DFT results

stannite Cu₂MnSnS₄ (I4̄2m), Ni incorporated on the Cu sublattice, 1 out of 8
functional: SevenNet-l3i5 (machine-learned potential)
substitutional energy: 0.25 eV

Nb1 S2 Te2 W1 (P6̄m2), Re incorporated on the W sublattice, 1 out of 4
functional: rev-vdW-DF2
substitutional energy: 1.59 eV

Ag2GaAlSe4 (I-4), Hg substituting for Ga, 1 in 4
functional: RPBE
remark: doubtful: it includes the strain energy of another functional's geometry
substitutional energy: 2.12 eV

As1 Ga6 Sb5 (Pmm2), Hg incorporated on the Ga sublattice (site 1 of 4), 1 out of 12
functional: DFT-PBEsol
substitutional energy: 0.76 eV

Ta3Fe (Fm-3m), V substituting for Ta (next to 4 Fe and 4 Ta), 1 in 24
functional: PET-OMat-S (machine-learned potential)
substitutional energy: 0.20 eV

Hf2SSeTe2 (Cm), As substituting for S (site 2 of 2), 1 in 4
functional: SevenNet-0 (machine-learned potential)
remark: doubtful: it includes the strain energy of another functional's geometry
substitutional energy: 1.77 eV

Al7 Cu1 La2 (P4mm), Ag incorporated on the Cu sublattice, 1 out of 4
functional: DFT-PBEsol
substitutional energy: 0.14 eV

As1 In4 Sb3 (P3m1), Sn incorporated on the In sublattice (site 4 of 4), 1 out of 16
functional: DFT-PBEsol
substitutional energy: 0.57 eV

K1 La1 O6 Ti2 (Pmm2), N incorporated on the O sublattice (site 4 of 4), 1 out of 24
functional: MACE-MPA-0 (machine-learned potential)
substitutional energy: 4.67 eV

ThCr2Si2-type BaPd₂As₂ (I4/mmm), K incorporated on the Ba sublattice, 1 out of 5
functional: DFT (r2SCAN)
substitutional energy: 1.82 eV

S2 Sn1 Te2 Zr1 (P3m1), La incorporated on the Zr sublattice, 1 out of 4
functional: DFT-PBEsol
remark: doubtful: it includes the strain energy of another functional's geometry
substitutional energy: -0.38 eV

As3 Se1 Zr2 (P4mm), Cl incorporated on the Se sublattice, 1 out of 4
functional: DFT-PBE
remark: doubtful: it includes the strain energy of another functional's geometry
substitutional energy: 0.51 eV

Ga2Al2As3Bi (Pm), S substituting for As (site 2 of 3), 1 in 12
functional: DFT-PBE
remark: doubtful
substitutional energy: -0.07 eV

La1 P2 Ru2 (I4/mmm), Co incorporated on the Ru sublattice, 1 out of 10
functional: SevenNet-l3i5 (machine-learned potential)
substitutional energy: 0.18 eV

Ga6 N5 P1 (Cm), O incorporated on the N sublattice (site 3 of 5), 1 out of 10
functional: DFT-PBEsol
substitutional energy: -1.20 eV

Ca1 H8 Mg3 (Immm), Ga incorporated on the Mg sublattice (site 1 of 2), 1 out of 6
functional: WC
remark: doubtful: it includes the strain energy of another functional's geometry
substitutional energy: 2.07 eV

WC-type TaC (P6̄m2), O incorporated on the C sublattice, 1 out of 18
functional: MACE-MPA-0 (machine-learned potential)
substitutional energy: -2.21 eV

wurtzite AlP (P6₃mc), Ge incorporated on the Al sublattice, 1 out of 18
functional: MACE-MPA-0 (machine-learned potential)
substitutional energy: 1.51 eV

Ga1 N3 Sc2 (I4/mmm), Zr incorporated on the Ga sublattice, 1 out of 5
functional: MACE-MPA-0 (machine-learned potential)
substitutional energy: -4.31 eV

Ag3 As1 S3 (R3c), Si incorporated on the As sublattice, 1 out of 4
functional: DFT-PBE
remark: doubtful: it includes the strain energy of another functional's geometry
substitutional energy: 0.08 eV

C2 Na2 Pd1 (P3̄m1), B incorporated on the C sublattice, 1 out of 12
functional: DFT-PBEsol
remark: doubtful
substitutional energy: 1.57 eV

β-SrSi₂ (I4₁/amd), Ca incorporated on the Sr sublattice, 1 out of 10
functional: PET-MAD-S 1.6 (machine-learned potential)
substitutional energy: 0.12 eV

half-Heusler MgCuBi (F-43m), Ge substituting for Bi, 1 in 8
functional: DFT-PBE
remark: doubtful
substitutional energy: 0.13 eV

Al2 As3 B1 (P3m1), Se incorporated on the As sublattice (next to 1 B), 1 out of 12
functional: DFT-PBE
substitutional energy: 0.36 eV